Task: estimate the HSE12s result for a (100) film of CaRuCuSi2 (about 8 Å thick, with Sr for the outermost Ca).
Answer: DOS near EF (about ±0.2 eV) 0.438 states/eV per atom

Q: What does PBEsol give for a (10-10) film of SrLa2Cu6 (about 13 Å thick ({11-20} on the underlying hexagonal axes), with Li for the outermost Cu)?
A: The DOS near EF (about ±0.2 eV) is 0.866 states/eV per atom, the spin polarization ratio near the Fermi energy is 5.28 % and the largest local magnetic moment (spin contribution) is 0.111 μ_B.

Task: estimate the optPBE-vdW result for the (010) surface plane of Ca2InZn3 (Cm, No. 8) (4.5 Å film).
Answer: DOS near EF (about ±0.2 eV) 0.738 states/eV per atom

Task: estimate the r2SCAN result for a (10-10) film of Ti2ZnN (about 13 Å thick, with Cr for the outermost Ti).
Answer: DOS near EF (about ±0.2 eV) 0.557 states/eV per atom, spin polarization ratio near the Fermi energy 20.95 % and largest local magnetic moment (spin contribution) 2.969 μ_B

Q: What does HSE06 give for the (110) surface of Y2NiZn (Fm-3m) (7.3 Å film)?
A: The DOS near EF (about ±0.2 eV) is 0.694 states/eV per atom.

Task: estimate the HSE06 result for the (110) surface plane of Cr3V (Cmcm, No. 63) (9.3 Å film).
Answer: DOS near EF (about ±0.2 eV) 0.446 states/eV per atom

Q: What does HSE06 give for the (010) surface plane of Co5GaMn6 (Cmmm, No. 65) (18.1 Å film)?
A: The DOS near EF (about ±0.2 eV) is 0.281 states/eV per atom, the spin polarization ratio near the Fermi energy is -22.17 % and the largest local magnetic moment (spin contribution) is 4.081 μ_B.

Task: estimate the HSE06 result for the (100) surface plane of Ge2Pt5 (C2/c, No. 15) (10.7 Å film).
Answer: DOS near EF (about ±0.2 eV) 0.301 states/eV per atom

Task: estimate the PBEsol result for GeIrY2 (P2_1/m, No. 11).
Answer: DOS near EF (about ±0.2 eV) 0.727 states/eV per atom, GH 30.67 GPa, modulus of elasticity (Hill average) 83.35 GPa, Poisson's ratio νH in the Hill approximation 0.359, aggregate compressional wave velocity VP 4.056 km/s and polycrystalline transverse sound velocity 1.904 km/s

Q: What does r2SCAN give for the (010) surface plane of In4Sn5 (C2/m, No. 12) (4.8 Å film)?
A: The DOS near EF (about ±0.2 eV) is 0.409 states/eV per atom.

Task: estimate the r2SCAN result for As2PdY2 (P6_3mc, No. 186).
Answer: DOS near EF (about ±0.2 eV) 0.182 states/eV per atom

Q: What does PBEsol give for CuFe2Ni3 (P4/mmm, No. 123)?
A: The DOS near EF (about ±0.2 eV) is 0.750 states/eV per atom, the spin polarization ratio near the Fermi energy is -38.14 %, the GH is 92.79 GPa, the modulus of elasticity (Hill average) is 241.5 GPa, the elastic stiffness c11 is 358.0 GPa and the elastic stiffness c12 is 75.01 GPa.

Q: What does r2SCAN give for the (100) surface plane of Ca8Ga2Si (C2/m, No. 12) (8.5 Å film)?
A: The DOS near EF (about ±0.2 eV) is 0.912 states/eV per atom.

Q: What does PBEsol give for the (110) surface of IrRhZnSi (F-43m) (4.2 Å film) (remark: doubtful)?
A: The DOS near EF (about ±0.2 eV) is 0.605 states/eV per atom.

Task: estimate the r²SCAN+rVV10 result for the (100) surface plane of NiP2Y (I-4m2, No. 119) (9.4 Å film).
Answer: DOS near EF (about ±0.2 eV) 0.446 states/eV per atom

Q: What does PBEsol give for the (10-10) surface plane of Al3Pd2Sc3Si (P-62m, No. 189) (12.2 Å film)?
A: The DOS near EF (about ±0.2 eV) is 0.524 states/eV per atom.